DFT results

| crystal | space group | case | theory | remark | result |
|---|---|---|---|---|---|
| CaCoGe2Ni | I-4m2, no. 119 | biaxial ε_∥ = -3%, (001) plane | LDA | - | D(E) averaged from about 0.2 eV below to about 0.2 eV above E_F 0.679 states/eV per atom; highest spin moment of any atom 0.000 Bohr magnetons; ⟨σ_∥⟩ (tension positive) -4.323 GPa |
| PdCo3GeSi3 | R3 | at 10 GPa | PET-OMAD-S (machine-learned potential) | - | volume 11.2 Å³ per atom |
| O8Pt4Zn | R-3m, no. 166 | lattice fixed to that of Ni4ZnO8 | r2SCAN-L | - | D(E) averaged from about 0.4 eV below to about 0.4 eV above E_F 0.502 states/eV per atom |
| Ni3Co4Al | P4/mmm | - | PBEsol | - | volume 10.7 Å³ per atom |
| 2H-S2Sn | - | - | GLLB-SC | - | CBM effective mass 0.49 m_0 |
| half-Heusler BiErNi | - | - | LDA | - | magnetic moment per atom 0.91 μB/atom |
| In2S4Sr | I422, no. 97 | - | MS2 | - | calculated electronic band gap 2.73 eV |
| AlFeNa2O4 | P2/m, no. 10 | - | MACE-MPA-0 (machine-learned potential) | - | volume 10.5 Å³ per atom |
| HgPbS3SeSn2 | Cm, no. 8 | - | MGGAC | - | calculated minimum direct band gap 0.668 eV |
| ordered Al0.25Ga0.75Te0.75Se0.25 | Cm, no. 8 | biaxial ε_∥ = -0.5%, (001) plane | PBE0 | - | calculated electronic band gap 2.11 eV |
| Br4Cl2Cs2S | I4/mmm, no. 139 | - | SCAN | doubtful | hole conductivity effective mass (directional harmonic mean) 1.058 m_0 |
| CoFe5Mn2 | P4mm, no. 99 | - | MACE-MPA-0 (machine-learned potential) | - | volume 11.6 Å³ per atom |
| Sc3Y4 | I4/mmm, no. 139 | - | optB88-vdW | doubtful: it includes the strain energy of another functional's geometry | ΔE_f 0.06 eV per atom |
| ordered Sn1.5Si2.5C3 | R3m, no. 160 | - | r2SCAN | - | crystallographic density D_x 4.539 g cm⁻³; average nearest-neighbor distance 1.961 angstrom; cell length a 3.262 angstrom; c-axis length 67.72 angstrom; average C-site bond length (4 nearest neighbors) 1.970 angstrom |
| Al6SSe5 | P3m1, no. 156 | under an applied pressure of 1.5 GPa | TASK | doubtful | CBM effective mass 0.50 m_0 |
| YAg2Ga2 | I4/mmm | - | PET-OMAD-S (machine-learned potential) | - | volume 18.9 Å³ per atom |
| W5Mo7 | P2/m | +2% biaxial strain in the (001) plane, other dimensions held | PBEsol | doubtful | refractive index n (λ = 589 nm) 4.200 |
| CuF6Ge | P-31c, no. 163 | - | r2SCAN | - | cell length a 4.811 angstrom; c-axis length 8.997 angstrom; crystallographic density D_x 4.607 g cm⁻³; average nearest-neighbor distance 1.832 angstrom |
| NbPtSnTe6 | R3, no. 146 | biaxial ε_∥ = -2%, (0001) plane | v2-sregTM | - | D(E) averaged from about 0.2 eV below to about 0.2 eV above E_F 0.536 states/eV per atom |
| MoPtS6Sn | P3m1, no. 156 | - | SCAN | doubtful: it includes the strain energy of another functional's geometry | ΔE_f -0.49 eV per atom |
| FeCo6Ga3 | P21/m | +1.5% uniaxial strain along [100] | MACE-MPA-0 (machine-learned potential) | - | volume 11.9 Å³ per atom |
| NaAgCdSeS | P3m1 | +3% uniaxial strain along [1-100], other dimensions held | M06 | - | calculated minimum direct band gap 1.417 eV |
| Al5Pt2Rh | P3m1, no. 156 | - | PBEsol+DMFT | - | largest paramagnetic-state d-shell local moment at long times 0.083 Bohr magnetons; instantaneous d-shell moment (maximum over sites) 1.144 Bohr magnetons; mass enhancement m*/m 1.043 |
| Hg4PbS2Se4Zn | Cm, no. 8 | - | HSE06 | - | average Pb-site bond length (4 nearest neighbors) 2.878 angstrom |